First-principles data

With PBEsol ΔSCF on r2SCAN+rVV10 geometries, we obtain for a C atom (in C6H18N3Zr; bonded to 3 H and C; one of 2 alike) of the adsorbed product of the step O-Zr(NEtMe)3* + NH3 → O-Zr(NH2)(NEtMe)2* + HNEtMe (earlier: Zr(NEtMe)4 binds at O-H and loses NEtMe as HNEtMe) on α-cristobalite SiO2(101) with 4.9 single silanols per nm² (coverage 0.61 per nm²) (remark: its lab check passed, but had no case like this; the product may have lower forms) a core-level C 1s binding energy (from the vacuum level of the adsorbate-free surface, calibrated to one measured line) of 289.80 eV.
With PBEsol ΔSCF on r2SCAN+rVV10 geometries, we obtain for a C atom (bonded to 3 H and Al; one of 2 alike) of intact adsorbed AlMe2(OiPr) on fluorinated m-HfO₂(1̄11) slab with 18.3 F atoms per nm² of surface (areal coverage of 0.76 per square nanometer) (remark: its lab check passed, but had no case like this; the surface is metastable, as it has a lower form; a bond of the surface opens) a core-level C 1s binding energy (from the vacuum level of the adsorbate-free surface, calibrated to one measured line) of 289.50 eV.
Calculations on a C atom (in a molecule with no bond to the surface; bonded to 3 H and N; one of 3 alike) of intact adsorbed NMe3 on Si(100)-(2×1), with one OH and one H on each dimer, and every OH on the same side of the row (coverage 0.85 per nm²) with HSE06 ΔSCF on r2SCAN+rVV10 geometries (remark: the surface is metastable, as it has a lower form) yield a core-level C 1s binding energy (from the vacuum level of the adsorbate-free surface, calibrated to one measured line) of 290.69 eV.
Calculations on a C atom (in CH3; bonded to 3 H, and to 3 Co of the surface) of reacted SiMe3(NHSiMe3) (split into C5H16NSi2 (on Co) and CH3 (on Co)) on Co(0001) (clean surface) (areal coverage of 0.68 per square nanometer) with RPBE ΔSCF on r2SCAN+rVV10 geometries (remark: its lab check passed, but had no case like this; other products may be lower) yield a core-level C 1s binding energy (from the Fermi level, calibrated to one measured line) of 283.93 eV.
Calculations on a C atom (in C5H7O2; bonded to O and 2 C; one of 2 alike) of reacted acetylacetone (enol) (split into C5H7O2 (on Zn) and H (on O)) on fluorinated ZnO(101̄0) surface of wurtzite, 11.9 F per nm² (areal coverage of 0.75 per square nanometer) with PBEsol ΔSCF on r2SCAN+rVV10 geometries (remark: its lab check passed, but had no case like this; the surface is metastable, as it has a lower form; other products may be lower) yield a core-level C 1s binding energy (from the vacuum level of the adsorbate-free surface, calibrated to one measured line) of 292.90 eV.